Calculated properties

- NH2/H-terminated GaN(10-10) (one NH2 on each top-layer Ga, one H on each top-layer N), O atom (in ClMoO2; bonded to Mo) of the adsorbed product of the step N-H* + MoO2Cl2 → N-MoO2Cl* + HCl, θ = 1.01 nm⁻²: HSE06 ΔSCF on r2SCAN+rVV10 geometries (remark: its lab check passed, but had no case like this; the product may have lower forms; less sure, as electrons probably drifted into a level that the hole pulls down) O 1s BE (vs. E_vac of the adsorbate-free surface, one-point calibration to experiment) 534.85 eV
- bare NiAl (110) substrate, O atom (bonded to C; one of 4 alike) of intact adsorbed Mo(CO)6, θ = 1.08 nm⁻²: PBEsol ΔSCF on r2SCAN+rVV10 geometries (remark: its lab check passed, but had no case like this; at best metastable, as a reacted form is lower) oxygen 1s electron binding energy below the Fermi level after calibration against a single experimental peak 532.75 eV
- α-cristobalite SiO2(101) surface with 4.9 single silanol groups per nm², surface O atom (bonded to Si; accepting 2 H bonds from O; 0.4 Å below the adsorbate-free surface's top heavy atom) beside reacted 1,3-dimethylimidazol-2-ylidene (turned into C5H9N2 (with H from the slab, with no bond to the surface)), θ = 0.61 nm⁻²: HSE06 ΔSCF on r2SCAN+rVV10 geometries (remark: its lab check passed, but had no case like this; other products may be lower) O 1s BE (vs. E_vac of the adsorbate-free surface, one-point calibration to experiment) 535.22 eV, oxygen 1s core-electron binding energy shift (ΔCEBE) from the same level in the substrate -2.73 eV
- HfO2(-111) (monoclinic, clean surface), surface O atom (bonded to H and 2 Hf; 0.1 Å above the adsorbate-free surface's top heavy atom) beside reacted acetic acid (split into C2H3O2 (on Hf) and H (on O)), θ = 0.76 nm⁻²: PBEsol ΔSCF on r2SCAN+rVV10 geometries (remark: its lab check passed, but had no case like this; other products may be lower) O 1s BE (vs. E_vac of the adsorbate-free surface, one-point calibration to experiment) 537.25 eV, oxygen 1s core-electron binding energy shift (ΔCEBE) from the same level in the substrate 1.60 eV